Calculated properties

Crystal	Space group	Case	Method	Remark	Result
GeSi2O6	C222	-1% [100] uniaxial strain	MACE-MPA-0 (machine-learned potential)	-	volume per atom 14.8 Å3/atom
Fe7Ge4	P-6m2	(11-20) plane strained biaxially by +0.5%	GGA-PBE	-	magnetic moment 1.18 μB/atom
Sn2PtSSe5	-	two-dimensional (2D) nanosheet, in-plane strain: +3%, biaxial	PBE0@PBE	doubtful	electron affinity χ 4.36 eV
Ta5NbN6	P-6	-1.2% uniaxial strain along [11-20]	PET-OMAD-S (machine-learned potential)	-	volume per atom 11.2 Å3/atom